## orthorhombic Pd<sub>2</sub>PtGe<sub>2</sub> (space group Cmc2<sub>1</sub>)
PET-MAD-S 1.6 (machine-learned potential) results
heat of formation: -0.42 eV per atom

## tetragonal ScAlGe (space group I4/mmm)
r2SCAN+rVV10 results
remark: doubtful: it includes the strain energy of another functional's geometry
heat of formation: -0.65 eV per atom

## tetragonal SrIr<sub>4</sub>In<sub>6</sub> (space group I-42m)
PBEsol results
heat of formation: -0.20 eV per atom

## HfNb2Si2 (space group P4/mbm)
PET-OMAD-S (machine-learned potential) results
heat of formation: -0.79 eV per atom